Computed values

Compound, Case, Theory, Remark, Molecular adsorption energy (negative if bound) [eV]
"SiOCH, modeled as methylated amorphous SiO2 with 2.8 Si-CH3 and 1.4 OH per nm²", "dimethylbis(methylcyclopentadienyl)hafnium adsorbed, in-plane cell area 1.45 nm²", ωB97M-V//r²SCAN+rVV10, not checked against measurements; one patch of a glass that a learned potential made; the slab may have a lower form, -0.89